First-principles data

Task: estimate the GGA-PBEsol result for the (010) surface of VW2GeSi5 (Fmm2) (13.6 Å film).
Answer: specific surface energy 2.60 J/m²

Task: estimate the DFT-LDA result for ZrCuGa(100) surface (No. 62) (9.7 Å film) (remark: doubtful: it includes the strain energy of another functional's geometry).
Answer: specific surface energy 2.28 J/m²

Task: estimate the HSE result for ordered Mg0.5Hg0.5Te(100) surface (No. 31) (9.2 Å film).
Answer: specific surface energy 0.23 J/m²

Q: What does r²SCAN give for the (11-20) surface of Sc2PBi (P63/mmc) (9.4 Å film)?
A: The specific surface energy is 1.18 J/m².

Q: What does HSE give for TaRh2(001) surface (No. 62) (4.1 Å film) (remark: doubtful: it includes the strain energy of another functional's geometry)?
A: The specific surface energy is 2.42 J/m².

Task: estimate the HISS result for Pt2ZnGe2(0001) surface (No. 164) (10.3 Å film) (remark: doubtful: it includes the strain energy of another functional's geometry).
Answer: specific surface energy 0.67 J/m²

Q: What does SevenNet-0 (machine-learned potential) give for TiZn6(0001) surface (No. 166) (13.8 Å film)?
A: The specific surface energy is 0.72 J/m².

Q: What does mBEEF give for the (101) surface of PtTe (P42/mmc) (6.8 Å film) (remark: doubtful: it includes the strain energy of another functional's geometry)?
A: The specific surface energy is 0.51 J/m².

Task: estimate the GGA-PBEsol result for MnIr2Ni6(001) surface (No. 2) (10.8 Å film) (remark: not the ground state).
Answer: specific surface energy 2.77 J/m²

Q: What does GGA-PBEsol give for TaPd3(10-10) surface (No. 194) (14.2 Å film)?
A: The specific surface energy is 1.99 J/m².

Q: What does PET-OMat-S (machine-learned potential) give for Y2RuFe3(10-10) surface (No. 194) (4.4 Å film)?
A: The specific surface energy is 1.27 J/m².

Q: What does GGA-PBEsol give for BaGd2PdO5(101) surface (No. 127) (6.5 Å film)?
A: The specific surface energy is 1.23 J/m².

Task: estimate the HSEsol result for the (100) surface of ZrAg2 (I4/mmm) (5.3 Å film) (remark: doubtful: it includes the strain energy of another functional's geometry).
Answer: specific surface energy 1.71 J/m²

Q: What does HSE give for scheelite strontium tungstate(101) surface (No. 88) (9.8 Å film)?
A: The specific surface energy is 0.54 J/m².

Q: What does HISS+SOC give for Zn5S2SeTe2(11-20) surface (No. 160) (6.0 Å film) (remark: doubtful: it includes the strain energy of another functional's geometry)?
A: The specific surface energy is 0.32 J/m².

Q: What does PET-MAD-S 1.6 (machine-learned potential) give for BaN3Cl(010) surface (No. 11) (6.7 Å film)?
A: The specific surface energy is 0.41 J/m².

Q: What does HISS give for Nb5Mo4Fe(110) surface (No. 123) (9.0 Å film) (remark: doubtful: it includes the strain energy of another functional's geometry)?
A: The specific surface energy is 2.81 J/m².

Q: What does r2SCAN+SOC give for Y2Pt2In(100) surface (No. 127) (11.5 Å film)?
A: The specific surface energy is 1.47 J/m².

Q: What does MACE-MPA-0 (machine-learned potential) give for ScNiC2(100) surface (No. 129) (8.3 Å film)?
A: The specific surface energy is 1.73 J/m².

Task: estimate the BEEF-vdW result for PtAg5(10-10) surface (No. 189) (4.3 Å film) (remark: doubtful: it includes the strain energy of another functional's geometry).
Answer: specific surface energy 0.85 J/m²

Q: What does MS-PBEl give for the (100) surface of Ca2In3 (Fdd2) (8.1 Å film) (remark: doubtful: it includes the strain energy of another functional's geometry)?
A: The specific surface energy is 0.67 J/m².

Q: What does DFT-LDA give for the (10-10) surface of PdNiSn2 (P-3m1) (13.9 Å film) (remark: doubtful: it includes the strain energy of another functional's geometry)?
A: The specific surface energy is 1.22 J/m².

Task: estimate the MACE-MPA-0 (machine-learned potential) result for Hf3O(11-20) surface (No. 182) (11.0 Å film).
Answer: specific surface energy 2.13 J/m²

Task: estimate the r²SCAN result for SrPdIn(001) surface (No. 62) (8.5 Å film).
Answer: specific surface energy 0.89 J/m²